compound	space group	method	modulus of rigidity (G) [GPa]	E-modulus [GPa]
scandium bismuth nitride Sc3BiN	Pm-3m	PBEsol	56	143